Relaxed structures from a DFT study of Hf(NEtMe)4 adsorbed on Ge(100)-(2×1), with one OH and one H on each dimer, and every OH on the same side of the row

They can include metastable forms and reference structures, such as a clean host or a free molecule. Learned potentials proposed many of the starting structures, and made any amorphous part.

A slab (C12Ge112H80HfN4O8), relaxed in r2SCAN+rVV10 with the first 64 atoms held:
217
Lattice="15.9997 0 0 0 15.9997 0 0 0 35" pbc="T T F"
H 0.801 2 5.005
H 3.195 2 5
H 4.801 2.001 5.005
H 7.194 2.001 5
H 8.801 2 5.005
H 11.194 2 5
H 12.801 2.001 5.005
H 15.194 2.001 5
H 0.803 6 5.005
H 3.202 6 5.012
H 4.803 6 5.005
H 7.202 6 5.012
H 8.803 6 5.005
H 11.202 6 5.012
H 12.803 6 5.005
H 15.202 6 5.012
H 0.801 9.999 5.005
H 3.195 9.999 5
H 4.801 10 5.005
H 7.194 10 5
H 8.801 9.999 5.005
H 11.194 9.999 5
H 12.801 10 5.005
H 15.194 10 5
H 0.803 14 5.005
H 3.202 13.999 5.012
H 4.803 14 5.005
H 7.202 13.999 5.012
H 8.803 14 5.005
H 11.202 13.999 5.012
H 12.803 14 5.005
H 15.202 13.999 5.012
Ge 2 2 5.94
Ge 6 2 5.94
Ge 10 2 5.94
Ge 14 2 5.94
Ge 2 6 5.94
Ge 6 6 5.94
Ge 10 6 5.94
Ge 14 6 5.94
Ge 2 10 5.94
Ge 6 10 5.94
Ge 10 10 5.94
Ge 14 10 5.94
Ge 2 14 5.94
Ge 6 14 5.94
Ge 10 14 5.94
Ge 14 14 5.94
Ge 2 0 7.354
Ge 6 0 7.354
Ge 10 0 7.354
Ge 14 0 7.354
Ge 2 4 7.354
Ge 6 4 7.354
Ge 10 4 7.354
Ge 14 4 7.354
Ge 2 8 7.354
Ge 6 8 7.354
Ge 10 8 7.354
Ge 14 8 7.354
Ge 2 12 7.354
Ge 6 12 7.354
Ge 10 12 7.354
Ge 14 12 7.354
Ge 4.002 0.033 8.764
Ge 7.999 0.034 8.77
Ge 12 0.035 8.765
Ge 15.998 0.031 8.763
Ge 4.003 3.968 8.763
Ge 7.999 3.964 8.77
Ge 12.001 3.968 8.765
Ge 15.998 3.968 8.762
Ge 0.001 8.028 8.756
Ge 3.999 8.024 8.758
Ge 7.999 8.025 8.76
Ge 12.001 8.028 8.757
Ge 4.003 11.972 8.755
Ge 7.996 11.985 8.765
Ge 12.004 11.98 8.759
Ge 15.995 11.975 8.756
Ge 0.008 6.001 10.088
Ge 4.007 5.997 10.094
Ge 8.004 5.997 10.099
Ge 12.006 6.001 10.091
Ge 4.01 13.998 10.087
Ge 7.99 14.011 10.115
Ge 12.007 14.007 10.099
Ge 15.981 14 10.092
Ge -0.001 10.001 10.236
Ge 3.992 9.997 10.235
Ge 7.992 10.002 10.235
Ge 12.005 10.002 10.234
Ge 4.012 2.001 10.264
Ge 7.997 1.997 10.28
Ge 11.997 2.001 10.268
Ge 15.989 1.999 10.26
Ge 1.997 13.964 11.426
Ge 2.006 5.985 11.461
Ge 6.004 5.987 11.47
Ge 10.01 5.989 11.465
Ge 14.01 5.998 11.456
Ge 5.985 14.019 11.497
Ge 10.008 13.999 11.462
Ge 13.996 14.014 11.493
Ge 1.999 2.003 11.7
Ge 10.003 2.001 11.741
Ge 13.993 1.991 11.736
Ge 1.994 9.995 11.692
Ge 5.987 10.001 11.685
Ge 10 10.003 11.669
Ge 14.005 10.01 11.69
Ge 5.998 1.989 11.757
Ge 1.996 15.871 12.939
Ge 2.002 4.098 13.023
Ge 6.007 4.109 13.048
Ge 10.01 4.116 13.049
Ge 14.004 4.112 13.014
Ge 2.004 7.898 12.993
Ge 5.997 7.911 12.991
Ge 10.01 7.92 12.975
Ge 14.016 7.915 12.988
Ge 1.992 12.087 12.998
Ge 5.975 12.085 13
Ge 10.008 12.08 12.983
Ge 13.999 12.094 13.012
Ge 9.998 15.882 13.03
Ge 5.976 15.894 13.105
Ge 13.969 15.9 13.084
Ge 0.013 7.244 14.245
Ge 4.008 7.25 14.246
Ge 8.016 7.288 14.223
Ge 12.016 7.284 14.225
Ge 7.997 12.665 14.231
Ge 0.038 15.223 14.232
Ge 0.001 4.731 14.281
Ge 3.994 4.739 14.291
Ge 8.007 4.789 14.289
Ge 12.023 4.783 14.28
Ge 0 12.712 14.271
Ge 3.981 12.695 14.275
Ge 11.992 12.682 14.271
Ge 3.924 15.203 14.284
Ge 8.013 15.172 14.285
Ge 11.964 15.183 14.335
H 6.999 1.795 15.491
H 9.286 1.928 15.556
H 11.043 2.157 15.577
H 3.964 4.247 15.747
H 15.997 4.222 15.732
H 12.079 4.343 15.749
H 8.009 12.12 15.677
H 11.979 12.136 15.709
H 0.015 12.198 15.721
H 3.969 12.155 15.715
H 8.021 4.366 15.764
O 0.156 7.939 15.901
O 4.143 7.945 15.903
O 8.16 7.984 15.882
O 12.137 7.975 15.885
O 0.379 15.896 15.878
O 8.151 15.67 15.951
O 3.728 15.793 15.974
H 5.335 1.564 16.066
O 12.047 15.616 16.058
C 10.132 2.191 16.198
H 6.129 3.142 16.211
H 2.785 15.903 16.162
C 6.293 2.06 16.281
H 3.284 7.963 16.341
H 7.309 7.965 16.337
H 11.273 7.993 16.313
H 15.299 7.965 16.342
H 11.258 0.1 16.437
H 9.998 3.235 16.515
H 15.625 15.803 16.471
H 5.911 13.882 16.922
H 8.339 13.887 16.992
N 10.235 1.279 17.329
N 6.804 1.674 17.587
H 12.177 1.997 17.579
Hf 8.389 0.393 17.812
H 10.492 13.841 17.842
H 5.539 4.168 18.005
C 5.948 13.941 18.012
N 8.404 13.995 18.003
C 11.322 1.711 18.21
H 9.682 12.306 18.231
H 7.259 12.245 18.298
H 5.868 14.999 18.283
H 4.862 1.778 18.368
H 5.066 13.432 18.402
C 9.68 13.387 18.413
C 5.881 2.104 18.634
C 7.216 13.312 18.556
H 12.186 15.78 18.625
H 11.037 2.621 18.761
C 5.87 3.612 18.883
H 6.868 3.966 19.148
C 11.776 0.63 19.175
H 8.727 2.373 19.403
H 9.859 13.568 19.472
H 6.137 1.588 19.562
H 7.25 13.383 19.643
H 5.189 3.858 19.702
H 10.947 0.274 19.791
H 12.555 1.017 19.835
N 8.455 0.325 19.878
C 8.666 1.712 20.28
H 9.606 1.83 20.839
H 8.555 14.437 20.75
H 7.851 2.111 20.898
H 6.192 15.189 21
C 8.339 15.468 21.037
C 6.964 15.51 21.702
H 9.107 15.74 21.779
H 6.712 0.519 22.034
H 6.932 14.855 22.575

A slab (C12Ge112H80HfN4O8), relaxed in r2SCAN+rVV10 with the first 64 atoms held:
217
Lattice="15.9997 0 0 0 15.9997 0 0 0 35" pbc="T T F"
H 0.801 2 5.005
H 3.195 2 5
H 4.801 2.001 5.005
H 7.194 2.001 5
H 8.801 2 5.005
H 11.194 2 5
H 12.801 2.001 5.005
H 15.194 2.001 5
H 0.803 6 5.005
H 3.202 6 5.012
H 4.803 6 5.005
H 7.202 6 5.012
H 8.803 6 5.005
H 11.202 6 5.012
H 12.803 6 5.005
H 15.202 6 5.012
H 0.801 9.999 5.005
H 3.195 9.999 5
H 4.801 10 5.005
H 7.194 10 5
H 8.801 9.999 5.005
H 11.194 9.999 5
H 12.801 10 5.005
H 15.194 10 5
H 0.803 14 5.005
H 3.202 13.999 5.012
H 4.803 14 5.005
H 7.202 13.999 5.012
H 8.803 14 5.005
H 11.202 13.999 5.012
H 12.803 14 5.005
H 15.202 13.999 5.012
Ge 2 2 5.94
Ge 6 2 5.94
Ge 10 2 5.94
Ge 14 2 5.94
Ge 2 6 5.94
Ge 6 6 5.94
Ge 10 6 5.94
Ge 14 6 5.94
Ge 2 10 5.94
Ge 6 10 5.94
Ge 10 10 5.94
Ge 14 10 5.94
Ge 2 14 5.94
Ge 6 14 5.94
Ge 10 14 5.94
Ge 14 14 5.94
Ge 2 0 7.354
Ge 6 0 7.354
Ge 10 0 7.354
Ge 14 0 7.354
Ge 2 4 7.354
Ge 6 4 7.354
Ge 10 4 7.354
Ge 14 4 7.354
Ge 2 8 7.354
Ge 6 8 7.354
Ge 10 8 7.354
Ge 14 8 7.354
Ge 2 12 7.354
Ge 6 12 7.354
Ge 10 12 7.354
Ge 14 12 7.354
Ge 0.002 0.033 8.765
Ge 3.998 0.032 8.761
Ge 8.003 0.03 8.763
Ge 11.997 0.032 8.766
Ge 0.003 3.969 8.765
Ge 3.996 3.971 8.761
Ge 8.005 3.97 8.762
Ge 11.997 3.969 8.765
Ge 0.002 8.029 8.761
Ge 3.999 8.026 8.761
Ge 8.001 8.023 8.761
Ge 11.999 8.029 8.762
Ge 0.006 11.979 8.765
Ge 3.991 11.968 8.756
Ge 8.007 11.966 8.755
Ge 11.995 11.977 8.763
Ge 0.009 6 10.094
Ge 4.002 5.998 10.096
Ge 8.009 5.995 10.1
Ge 12.003 5.999 10.096
Ge 0.012 14.008 10.104
Ge 3.975 13.997 10.083
Ge 8.023 13.993 10.083
Ge 11.989 14.005 10.102
Ge 0.003 10.002 10.246
Ge 3.989 9.998 10.245
Ge 8 9.996 10.242
Ge 11.998 10.002 10.246
Ge 0.001 1.999 10.264
Ge 3.989 2.002 10.255
Ge 8.012 2.002 10.257
Ge 11.991 2 10.265
Ge 5.998 13.947 11.396
Ge 14 13.981 11.448
Ge 2.006 5.996 11.472
Ge 6.004 5.976 11.462
Ge 10.009 5.992 11.475
Ge 14.007 5.985 11.459
Ge 2.002 14.018 11.504
Ge 9.998 14.011 11.5
Ge 1.999 1.996 11.738
Ge 6.001 2.012 11.689
Ge 9.997 1.998 11.748
Ge 13.994 1.999 11.715
Ge 1.996 10.005 11.713
Ge 5.993 9.99 11.685
Ge 9.997 10.007 11.701
Ge 14.002 10.003 11.694
Ge 5.997 15.862 12.885
Ge 2 4.106 13.029
Ge 6.003 4.095 13.035
Ge 10.006 4.11 13.047
Ge 14.002 4.102 13.025
Ge 2.002 7.903 13.018
Ge 5.998 7.894 12.984
Ge 10.005 7.912 13.006
Ge 14.009 7.901 12.984
Ge 1.99 12.102 13.028
Ge 5.999 12.085 12.984
Ge 10.002 12.094 13.023
Ge 14 12.093 13.005
Ge 13.979 15.879 12.982
Ge 1.997 15.913 13.097
Ge 10.001 15.903 13.093
Ge 8.001 7.264 14.24
Ge 12.022 7.262 14.241
Ge 4.079 15.202 14.225
Ge 7.93 15.186 14.21
Ge -0.001 4.729 14.291
Ge 4.001 4.725 14.294
Ge 7.998 4.757 14.289
Ge 12.013 4.755 14.292
Ge 0 7.243 14.255
Ge 4.019 7.239 14.252
Ge 4.01 12.695 14.269
Ge 7.985 12.684 14.271
Ge 12.008 12.695 14.282
Ge 15.986 12.719 14.29
Ge 12.03 15.204 14.305
Ge 15.953 15.234 14.281
H 9.173 1.724 15.722
H 10.893 2.142 15.748
H 4.006 4.216 15.745
H 15.997 4.216 15.739
H 7.945 12.134 15.698
H 12.042 12.148 15.715
H 4.036 12.191 15.72
H 15.978 12.186 15.731
H 7.988 4.295 15.752
H 12.041 4.282 15.753
O 4.574 15.881 15.836
O 0.109 7.939 15.909
O 4.21 7.939 15.9
O 8.111 7.957 15.897
O 12.204 7.959 15.891
O 7.633 15.905 15.876
O 15.917 15.899 15.947
H 6.671 0.012 16.015
O 12.271 15.794 15.958
H 7.246 7.977 16.323
H 15.242 7.974 16.33
H 15.006 15.947 16.265
H 11.422 0.056 16.436
C 10.004 1.99 16.38
H 3.38 7.924 16.391
H 11.368 7.959 16.372
H 7.153 2.249 16.495
H 3.981 15.661 16.562
H 9.77 2.964 16.838
H 5.443 2.086 16.902
H 9.939 12.526 17.05
H 5.996 13.693 17.103
C 6.452 2.207 17.331
N 10.249 0.948 17.377
H 10.666 14.047 17.587
H 12.09 1.905 17.668
H 7.734 11.996 17.67
H 6.483 3.191 17.819
C 9.912 13.294 17.839
N 8.593 13.885 17.957
C 6.187 13.409 18.142
Hf 8.499 15.942 18.065
N 6.793 1.123 18.235
C 11.315 1.425 18.283
C 7.604 12.89 18.303
H 5.457 12.649 18.43
H 12.455 15.597 18.461
H 4.847 0.56 18.821
H 10.239 12.801 18.77
H 6.011 14.289 18.767
H 10.923 2.212 18.945
C 11.966 0.329 19.107
C 5.783 0.948 19.268
H 7.757 12.532 19.338
H 4.91 2.943 19.456
H 11.232 15.816 19.728
H 12.726 0.762 19.761
H 6.138 0.181 19.963
H 8.699 2.046 20.096
C 5.432 2.204 20.066
N 8.836 15.948 20.085
H 9.349 13.957 20.409
H 6.33 2.67 20.474
C 8.875 1.218 20.788
H 4.774 1.941 20.897
C 9.051 14.832 20.991
H 7.005 14.149 21.179
H 9.855 1.379 21.264
H 8.113 1.293 21.577
H 9.891 15.06 21.668
C 7.825 14.468 21.827
H 7.475 15.313 22.422
H 8.054 13.651 22.514

A slab (C12Ge112H80HfN4O8), relaxed in r2SCAN+rVV10 with the first 64 atoms held:
217
Lattice="15.9997 0 0 0 15.9997 0 0 0 35" pbc="T T F"
H 0.801 2 5.005
H 3.195 2 5
H 4.801 2.001 5.005
H 7.194 2.001 5
H 8.801 2 5.005
H 11.194 2 5
H 12.801 2.001 5.005
H 15.194 2.001 5
H 0.803 6 5.005
H 3.202 6 5.012
H 4.803 6 5.005
H 7.202 6 5.012
H 8.803 6 5.005
H 11.202 6 5.012
H 12.803 6 5.005
H 15.202 6 5.012
H 0.801 9.999 5.005
H 3.195 9.999 5
H 4.801 10 5.005
H 7.194 10 5
H 8.801 9.999 5.005
H 11.194 9.999 5
H 12.801 10 5.005
H 15.194 10 5
H 0.803 14 5.005
H 3.202 13.999 5.012
H 4.803 14 5.005
H 7.202 13.999 5.012
H 8.803 14 5.005
H 11.202 13.999 5.012
H 12.803 14 5.005
H 15.202 13.999 5.012
Ge 2 2 5.94
Ge 6 2 5.94
Ge 10 2 5.94
Ge 14 2 5.94
Ge 2 6 5.94
Ge 6 6 5.94
Ge 10 6 5.94
Ge 14 6 5.94
Ge 2 10 5.94
Ge 6 10 5.94
Ge 10 10 5.94
Ge 14 10 5.94
Ge 2 14 5.94
Ge 6 14 5.94
Ge 10 14 5.94
Ge 14 14 5.94
Ge 2 0 7.354
Ge 6 0 7.354
Ge 10 0 7.354
Ge 14 0 7.354
Ge 2 4 7.354
Ge 6 4 7.354
Ge 10 4 7.354
Ge 14 4 7.354
Ge 2 8 7.354
Ge 6 8 7.354
Ge 10 8 7.354
Ge 14 8 7.354
Ge 2 12 7.354
Ge 6 12 7.354
Ge 10 12 7.354
Ge 14 12 7.354
Ge 15.997 11.968 8.749
Ge 0 0.033 8.758
Ge 4.003 0.032 8.764
Ge 8 0.035 8.771
Ge 11.998 0.032 8.767
Ge 4.005 3.968 8.764
Ge 7.999 3.964 8.772
Ge 11.999 3.966 8.767
Ge 15.997 3.97 8.759
Ge 0.001 8.027 8.753
Ge 4 8.026 8.759
Ge 7.999 8.025 8.761
Ge 12 8.027 8.758
Ge 4.005 11.974 8.758
Ge 7.997 11.987 8.768
Ge 12.001 11.978 8.761
Ge 0 6.001 10.084
Ge 4.005 5.998 10.093
Ge 8.002 5.996 10.1
Ge 12.002 5.998 10.094
Ge 4.019 14.001 10.094
Ge 7.997 14.016 10.12
Ge 12.002 14.005 10.103
Ge 15.995 13.995 10.073
Ge 0 9.997 10.229
Ge 3.996 10 10.239
Ge 7.993 10.003 10.237
Ge 12.002 10.001 10.237
Ge 4.013 1.999 10.264
Ge 8 1.995 10.285
Ge 11.992 1.997 10.27
Ge 15.99 2.001 10.252
Ge 1.999 5.988 11.45
Ge 2 13.961 11.421
Ge 6.001 5.99 11.472
Ge 10.005 5.985 11.468
Ge 14.006 5.995 11.458
Ge 5.998 14.018 11.507
Ge 10.006 14 11.484
Ge 14.012 14.002 11.46
Ge 1.997 2.005 11.693
Ge 13.995 1.994 11.726
Ge 1.992 9.999 11.687
Ge 5.992 10.006 11.691
Ge 9.996 10.002 11.678
Ge 14.008 10.001 11.682
Ge 6.001 1.993 11.761
Ge 10.002 1.992 11.757
Ge 1.995 15.872 12.927
Ge 1.99 4.103 13.009
Ge 13.998 4.108 13.018
Ge 1.994 7.901 12.981
Ge 5.995 7.914 12.995
Ge 10.004 7.913 12.981
Ge 14.01 7.911 12.99
Ge 1.995 12.087 12.998
Ge 5.991 12.09 13.014
Ge 10.003 12.078 13
Ge 14.011 12.091 12.983
Ge 13.992 15.887 13.035
Ge 5.993 4.112 13.051
Ge 10.005 4.112 13.053
Ge 5.989 15.898 13.118
Ge 10.025 15.877 13.072
Ge 0.011 7.244 14.241
Ge 3.996 7.263 14.235
Ge 8.011 7.279 14.234
Ge 12.011 7.279 14.232
Ge 12.013 12.663 14.248
Ge 0.037 15.22 14.22
Ge 15.996 4.731 14.279
Ge 3.972 4.756 14.277
Ge 7.997 4.775 14.291
Ge 12.016 4.776 14.286
Ge -0.001 12.709 14.263
Ge 3.986 12.695 14.274
Ge 8.001 12.652 14.28
Ge 3.922 15.202 14.268
Ge 8.03 15.153 14.298
Ge 12.031 15.17 14.327
H 10.949 2.061 15.402
H 9.224 1.735 15.657
H 6.615 1.835 15.694
H 0.004 4.219 15.728
H 3.907 4.285 15.736
H 7.987 12.134 15.724
H 12.038 12.059 15.655
H 0.003 12.194 15.711
H 3.971 12.174 15.72
H 8 4.327 15.76
H 12.067 4.321 15.752
O 0.173 7.942 15.893
O 4.121 7.951 15.893
O 8.171 7.975 15.888
O 12.143 7.973 15.888
O 3.72 15.817 15.948
O 0.345 15.903 15.865
O 8.174 15.699 16.03
O 12.255 15.679 16.008
C 10.133 2.092 16.145
H 2.776 15.892 16.151
H 5.813 3.265 16.337
H 3.259 7.98 16.325
H 7.321 7.998 16.343
H 11.282 8.007 16.321
H 11.469 0.122 16.448
H 9.98 3.149 16.395
H 15.325 7.96 16.353
H 15.566 15.84 16.431
C 6.025 2.214 16.535
H 7.32 15.857 16.48
H 5.078 1.673 16.558
H 10.339 13.83 16.691
N 10.453 1.279 17.306
H 12.424 2.003 17.282
H 9.721 12.375 17.464
H 7.761 2.587 17.743
H 12.149 12.379 17.746
C 10.2 13.346 17.667
C 6.788 2.077 17.848
C 11.619 1.835 18.013
H 5.057 15.928 18.016
H 11 3.924 18.128
N 7.022 0.709 18.289
C 11.571 13.117 18.304
H 12.143 14.046 18.317
Hf 9.005 0.175 18.38
N 9.315 14.167 18.473
H 6.251 2.632 18.633
H 11.996 1.077 18.706
C 5.831 0.042 18.784
C 11.35 3.123 18.782
H 6.087 15.042 19.143
H 8.086 12.619 19.228
H 12.265 3.474 19.264
H 11.472 12.749 19.327
H 5.385 0.596 19.624
H 10.598 2.95 19.553
C 8.729 13.438 19.583
H 8.111 3.013 20.141
H 11.11 15.233 20.074
H 8.114 14.104 20.196
N 9.535 0.626 20.313
H 9.483 13.001 20.252
H 7.006 1.753 20.701
C 10.724 15.944 20.806
H 11.529 0.659 21.043
C 7.865 2.361 20.983
C 9.047 1.498 21.366
H 9.87 2.154 21.7
H 10.51 15.384 21.729
H 7.579 2.996 21.823
H 8.785 0.893 22.251

A slab (C12Ge112H80HfN4O8), relaxed in r2SCAN+rVV10 with the first 64 atoms held:
217
Lattice="15.9997 0 0 0 15.9997 0 0 0 35" pbc="T T F"
H 0.801 2 5.005
H 3.195 2 5
H 4.801 2.001 5.005
H 7.194 2.001 5
H 8.801 2 5.005
H 11.194 2 5
H 12.801 2.001 5.005
H 15.194 2.001 5
H 0.803 6 5.005
H 3.202 6 5.012
H 4.803 6 5.005
H 7.202 6 5.012
H 8.803 6 5.005
H 11.202 6 5.012
H 12.803 6 5.005
H 15.202 6 5.012
H 0.801 9.999 5.005
H 3.195 9.999 5
H 4.801 10 5.005
H 7.194 10 5
H 8.801 9.999 5.005
H 11.194 9.999 5
H 12.801 10 5.005
H 15.194 10 5
H 0.803 14 5.005
H 3.202 13.999 5.012
H 4.803 14 5.005
H 7.202 13.999 5.012
H 8.803 14 5.005
H 11.202 13.999 5.012
H 12.803 14 5.005
H 15.202 13.999 5.012
Ge 2 2 5.94
Ge 6 2 5.94
Ge 10 2 5.94
Ge 14 2 5.94
Ge 2 6 5.94
Ge 6 6 5.94
Ge 10 6 5.94
Ge 14 6 5.94
Ge 2 10 5.94
Ge 6 10 5.94
Ge 10 10 5.94
Ge 14 10 5.94
Ge 2 14 5.94
Ge 6 14 5.94
Ge 10 14 5.94
Ge 14 14 5.94
Ge 2 0 7.354
Ge 6 0 7.354
Ge 10 0 7.354
Ge 14 0 7.354
Ge 2 4 7.354
Ge 6 4 7.354
Ge 10 4 7.354
Ge 14 4 7.354
Ge 2 8 7.354
Ge 6 8 7.354
Ge 10 8 7.354
Ge 14 8 7.354
Ge 2 12 7.354
Ge 6 12 7.354
Ge 10 12 7.354
Ge 14 12 7.354
Ge 0.004 0.03 8.765
Ge 3.997 0.03 8.767
Ge 8.001 0.031 8.761
Ge 11.998 0.029 8.758
Ge 0.006 3.969 8.764
Ge 3.995 3.969 8.766
Ge 8.003 3.971 8.761
Ge 11.997 3.971 8.76
Ge 0.001 8.031 8.761
Ge 4 8.027 8.764
Ge 8 8.028 8.761
Ge 12 8.034 8.755
Ge 0.009 11.975 8.764
Ge 3.991 11.975 8.765
Ge 8.007 11.97 8.759
Ge 11.991 11.973 8.759
Ge 0.007 6.002 10.092
Ge 4.007 5.997 10.101
Ge 8.002 6 10.095
Ge 12.011 6.006 10.082
Ge 0.028 14.003 10.102
Ge 3.974 14.003 10.106
Ge 8.02 14 10.088
Ge 11.974 14.002 10.092
Ge 11.992 1.997 10.247
Ge 0.002 10.001 10.25
Ge 8.002 9.998 10.248
Ge 11.991 10.001 10.246
Ge 0.014 1.997 10.26
Ge 3.983 1.998 10.264
Ge 8.003 2.001 10.252
Ge 3.997 10 10.252
Ge 10.014 6.008 11.445
Ge 6.005 13.96 11.414
Ge 13.997 13.959 11.408
Ge 2.004 5.998 11.466
Ge 6.008 5.976 11.476
Ge 14.006 5.986 11.458
Ge 2 14.035 11.538
Ge 9.994 14.023 11.509
Ge 5.996 2.006 11.695
Ge 10 1.989 11.72
Ge 13.999 2.008 11.686
Ge 1.999 10.01 11.714
Ge 6.002 9.993 11.701
Ge 9.996 10.012 11.713
Ge 13.993 9.992 11.692
Ge 1.996 1.982 11.761
Ge 5.996 15.87 12.91
Ge 13.999 15.871 12.904
Ge 2 4.109 13.023
Ge 6.006 4.085 13.046
Ge 10.018 4.11 12.977
Ge 14.002 4.096 13.017
Ge 2.004 7.905 13.01
Ge 6.009 7.893 13.005
Ge 10.007 7.903 13.003
Ge 14.003 7.895 12.995
Ge 1.997 12.101 13.041
Ge 6.009 12.093 12.996
Ge 9.987 12.109 13.035
Ge 13.993 12.09 12.986
Ge 9.977 15.921 13.103
Ge 1.992 15.914 13.168
Ge 0.005 7.243 14.249
Ge 8.016 7.229 14.248
Ge 12.014 7.234 14.246
Ge 12.061 15.225 14.224
Ge 3.995 4.734 14.287
Ge 8.039 4.718 14.255
Ge 11.998 4.721 14.27
Ge 15.995 4.734 14.281
Ge 4.015 7.242 14.253
Ge 4.022 12.698 14.28
Ge 7.982 12.732 14.291
Ge 12.007 12.715 14.27
Ge 15.972 12.698 14.276
Ge 4.1 15.21 14.285
Ge 7.919 15.248 14.283
Ge 15.898 15.212 14.291
H 2.185 2.629 15.706
H 3.962 4.238 15.737
H 8.152 4.2 15.691
H 11.984 4.201 15.717
H 15.969 4.237 15.734
H 4.08 12.148 15.714
H 15.915 12.131 15.701
H 7.961 12.195 15.732
H 12.035 12.215 15.724
O 0.128 7.922 15.913
O 4.165 7.921 15.915
O 8.152 7.896 15.916
O 12.167 7.92 15.904
O 4.621 15.872 15.87
O 7.757 15.914 15.941
O 12.474 15.905 15.857
O 15.61 15.821 15.958
H 6.811 0.015 16.144
H 14.653 15.916 16.09
H 2.343 0.983 16.321
H 15.263 7.949 16.34
H 5.465 2.609 16.364
H 3.315 7.918 16.371
H 7.293 7.914 16.354
H 11.317 7.927 16.359
H 2.053 14.387 16.355
H 11.786 15.751 16.513
C 1.969 1.98 16.571
H 0.882 1.893 16.662
H 4.129 15.582 16.682
H 7.152 2.526 16.846
H 6.347 4.91 16.853
C 6.143 2.765 17.211
H 2.45 12.971 17.345
C 1.875 13.898 17.318
H 2.083 4.463 17.35
H 0.815 13.646 17.361
C 6.071 4.224 17.657
N 2.607 2.477 17.776
H 4.625 13.544 17.83
H 5.052 4.471 17.963
H 15.968 3.289 18.136
C 2.092 3.769 18.207
N 5.783 1.837 18.274
H 1.554 15.688 18.439
H 6.741 4.415 18.499
C 2.233 14.825 18.471
N 3.61 15.315 18.461
H 7.671 0.935 18.589
C 4.598 14.263 18.659
H 5.597 14.697 18.734
Hf 3.904 1.335 18.84
C 0.701 3.708 18.828
H 2.786 4.197 18.94
C 6.9 1.493 19.138
H 0.358 4.707 19.108
H 2.026 14.3 19.416
H 7.377 2.378 19.583
H 4.4 13.694 19.579
H 0.719 3.084 19.725
H 6.563 0.864 19.97
H 4.97 3.56 20.272
N 3.781 1.898 20.804
H 1.608 0.23 20.929
C 4.457 3.141 21.142
H 3.07 15.29 21.269
H 3.749 3.899 21.509
C 2.395 0.052 21.667
H 5.213 2.99 21.927
C 3.144 1.332 21.974
H 2.446 2.067 22.408
H 1.923 15.652 22.566
H 3.898 1.141 22.756
